First-principles data

ordered Ge0.5Si2.5N4 (space group Pm) (-1.6% biaxial strain in the (010) plane) was studied in SevenNet-0+D3(BJ) (machine-learned potential), where its volume per atom equals 10.5 Å^3/atom.
HfZr3Si4S4 (space group I4mm) was studied in PBEsol, where its formation enthalpy equals -1.33 eV per atom.
Within PBEsol, PdCu7In4 (space group P-3m1) (+1% uniaxial strain along [11-20]) is found to have a volume per atom of 14.8 Å^3/atom.
HfSiC2 (space group P63mc) was studied in PBE, where its formation enthalpy equals -0.07 eV per atom.